3C-SiC:NV⁻ with one back Sn at an applied strain of (+2, −1, −2)%
functional: PBE (216 sites)
zero-field splitting D: 902.1 MHz
contact coupling a of ¹³C at C1: 71.6 MHz
dipolar coupling b of ¹³C at C1: 22.5 MHz